Simulation summary

ω-Zr, (10-11) face, Zr-terminated, with Zr and Zr beneath
functional: DFT (r2SCAN)
mean tensile surface stress (τ11 + τ22)/2: 2.1 N/m

Eu3NbO6 [P2_1/c], (10-1) face, O-terminated, with O and O beneath
functional: DFT (r2SCAN)
mean tensile surface stress (τ11 + τ22)/2: 3.1 N/m

C20H44Li2N4 [P-1], (001) face, H-terminated, with H (out of CH2), CH (out of CH2), H (out of CH2), CH, CH (out of CH2) and 2 H beneath
functional: r²SCAN+rVV10
mean tensile surface stress (τ11 + τ22)/2: 0.0 N/m

Zr2Te3 [R-3], (0001) face, terminated by a half-occupied layer of Zr, with 3 Te beneath
functional: r²SCAN+rVV10
mean tensile surface stress (τ11 + τ22)/2: -0.1 N/m

Ni6ZnAl8 [R-3], (10-10) face, Ni6ZnAl8-terminated, with Ni6ZnAl8 beneath
functional: DFT (r2SCAN)
mean tensile surface stress (τ11 + τ22)/2: 1.5 N/m

MnIr5Al4 [P4/mmm], (110) face, MnIr5Al4-terminated, with MnIr5Al4 beneath
functional: DFT (r2SCAN)
mean tensile surface stress (τ11 + τ22)/2: 4.2 N/m

tetragonal Mg2CoH5, (201) face, terminated by 2 H (out of CoH4), with a half-occupied layer of Mg2H2, CoH2 (out of CoH4) and 2 Mg beneath
functional: DFT (r2SCAN)
mean tensile surface stress (τ11 + τ22)/2: 0.4 N/m

YCu3O4 [Pm-3n], (100) face, terminated by a half-occupied layer of YCu2, with CuO4 beneath
functional: DFT (r2SCAN)
mean tensile surface stress (τ11 + τ22)/2: 0.8 N/m

Nb2CAs MAX phase, (10-10) face, terminated by As (out of Nb2As), with 2 Nb (out of Nb2As) and 2 C beneath
functional: DFT (r2SCAN)
mean tensile surface stress (τ11 + τ22)/2: 1.6 N/m

Ba6Ga2O [P21/c], (010) surface, ending in Ba over Ba and Ga
functional: DFT (r2SCAN)
mean tensile surface stress (τ11 + τ22)/2: 0.5 N/m

orthorhombic GdTiO3, (100) face, terminated by 2 O, with Gd beneath
functional: DFT (r2SCAN)
mean tensile surface stress (τ11 + τ22)/2: 1.4 N/m

DyMnB4 [Pbam], (110) surface, ending in DyB over B
functional: DFT (r2SCAN)
mean tensile surface stress (τ11 + τ22)/2: 2.2 N/m

C6H4Cl3CsN2O3 [P2_1/m], (110) face, terminated by a half-occupied layer of H, with 2 H, N, O, a half-occupied layer of H and OCl beneath
functional: r²SCAN+rVV10
mean tensile surface stress (τ11 + τ22)/2: 0.1 N/m

CaY2O4 [Pnma], (001) face, O-terminated, with O and Ca beneath
functional: DFT (r2SCAN)
mean tensile surface stress (τ11 + τ22)/2: 0.2 N/m

MgTaN2 [I41/amd], (100) surface, ending in MgTaN2 over MgTaN2
functional: DFT (r2SCAN)
mean tensile surface stress (τ11 + τ22)/2: 3.9 N/m

CaCu2F9 [P321], (01-12) surface, ending in CuF2 over F
functional: DFT (r2SCAN)
remark: The electron affinity lies outside the usual range, so it may be wrong
mean tensile surface stress (τ11 + τ22)/2: -0.4 N/m

Hf6NiSb2 [P-62m], (10-10) face, Hf-terminated, with Sb beneath
functional: DFT (r2SCAN)
mean tensile surface stress (τ11 + τ22)/2: 0.5 N/m

NiHg4 [Im-3m], (110) face, terminated by a half-occupied layer of Hg, with NiHg2 beneath
functional: DFT (r2SCAN)
mean tensile surface stress (τ11 + τ22)/2: 0.3 N/m

L12-ordered NiPt3, (110) face, terminated by a half-occupied layer of NiPt, with 2 Pt beneath
functional: DFT (r2SCAN)
mean tensile surface stress (τ11 + τ22)/2: 2.6 N/m

YTi2Al4 [I4/mmm], (100) face, terminated by 2 Al, with YTi2 beneath
functional: DFT (r2SCAN)
mean tensile surface stress (τ11 + τ22)/2: 2.1 N/m

NaAlGe [P4/nmm], (100) face, terminated by a half-occupied layer of NaAlGe, with NaAlGe beneath
functional: DFT (r2SCAN)
mean tensile surface stress (τ11 + τ22)/2: 0.3 N/m

Sr3Ni4Ge4 [Immm], (100) face, Sr3Ni4Ge4-terminated, with Sr3Ni4Ge4 beneath
functional: DFT (r2SCAN)
mean tensile surface stress (τ11 + τ22)/2: 0.8 N/m

ZrPtGe [Pnma], (001) face, Pt-terminated, with Ge beneath
functional: DFT (r2SCAN)
mean tensile surface stress (τ11 + τ22)/2: 2.4 N/m

Cr2ZrTaO8 [Cmmm], (100) face, terminated by 2 O, with Cr2ZrTaO4 beneath
functional: DFT (r2SCAN)
mean tensile surface stress (τ11 + τ22)/2: 1.0 N/m